With optB88-vdW//r2SCAN+rVV10, we obtain for the reaction [C5H7O2]* + Mo(NtBu)2(NMe2)2 → NMe2* + [C5H7O2]Mo(NtBu)2(NMe2) (Mo(NtBu)2(NMe2)2 = bis(tert-butylimido)bis(dimethylamido)molybdenum) at a full inhibitor layer of acetylacetone (enol) (bound by Hacac + NH2* → C5H7O2* + NH3; 3.4 per nm²), less one molecule per cell, on amorphous Si3N4, surface groups: 4.3 NH2/nm² + 4.3 NH/nm² (in-plane cell area 1.16 nm²) (remark: not checked against measurements; from a constrained structure, not a true saddle; its edge-sharing tetrahedra may be unusually reactive; one patch of a glass that a learned potential made; the slab has a lower form) an E_TS relative to the separated reactants of 3.23 eV.
With rev-vdW-DF2//r2SCAN+rVV10, we obtain for the reaction AlBr2* + F* + SiBr4(g) → AlBr3* + SiFBr3(g) at a top Al atom (originally bonded to 5 F) on AlF3 (amorphous) (1.39 nm² slab cell) (remark: not checked against measurements; a state may be metastable; one site of one small amorphous model) an energy change on ligand uptake of 0.64 eV.